DFT results

aqueous [MoO(OH)5]²⁻ ion, distorted O_h, 2S+1 = 2 by B3LYP-D4/C-PCM with no outer waters -> length of the terminal Mo–oxo bond 1.728 Å, shortest molybdenum–hydroxide bond length 2.009 Å, length of the longest molybdenum–hydroxide bond 2.147 Å